Ni-Pt compound Ni3Pt (P-6m2)
functional: WC
density of states within about 0.2 eV of the Fermi level: 2.056 states/eV per atom
mean Fermi velocity: 1.932 10⁵ m/s
spin polarisation near the Fermi level: -80.65 %
largest spin moment on one atom: 0.762 μB

CoCuAl (P3m1)
functional: DFT (PBEsol)
volume: 11.9 Å³ per atom

cubic perovskite SrNbO3, +2.4% uniaxial strain along [111]
functional: DFT (PBE)
calculated band gap: 0.00 eV

Hf2ZrTaSe8 (hafnium zirconium tantalum selenide) (P2/m), -0.5% uniaxial strain along [010]
functional: PBE+D3(BJ)
volume: 23.2 Å³ per atom

GaAlAsSb (P3m1)
functional: DFT (PBE)
bulk modulus: 54 GPa

CuInSn (Amm2)
functional: DFT (PBE)
density of states within about 0.2 eV of the Fermi level: 0.338 states/eV per atom
mean Fermi velocity: 11.06 10⁵ m/s

ordered LiCl0.75Br0.25 (C2/m), +2.4% biaxial strain in the (010) plane, other dimensions held
functional: DFT (PBE)
energy relative to the unstrained cell: 4.873 meV/atom
mean in-plane stress, positive in tension: 1.682 GPa

ordered AlP0.25As0.75 (R3m)
functional: HSE06 hybrid DFT
calculated smallest direct gap: 2.905 eV